Calculated properties

formula, space group, method, f-electron excitation energy to the unoccupied bands in the Hubbard-I approximation [eV]
Eu(OH)2I, P21/m, PBEsol, 8.6
UNI, P4/nmm, PBEsol, 4.2
zircon-type EuVO4, -, PBEsol, 7.9
U2Rh3Si5, Ibam, PBEsol, 3.3
EuOF, R-3m, PBEsol, 8.4
USeS, Pnma, PBEsol, 4.4
EuAcO3, Pnma, PBEsol, 7.7
EuBi(BO3)2, R-3, PBEsol, 8.7